Computed values

Formula & Symmetry & Functional & Electronic density of states at the Fermi level N(E$_F$) [per eV per atom] \\
\hline
GaTe$_2$Ti$_5$ & I4/mcm & DFT-r2SCAN & 0.85 \\
MgSe$_3$Y$_2$ & I4/mmm & DFT-r2SCAN & 0.28 \\
Ir$_2$Nb$_3$Ta$_3$ & R32 & DFT-r2SCAN & 0.40 \\
CaPdPt & Imma & DFT-r2SCAN & 0.62 \\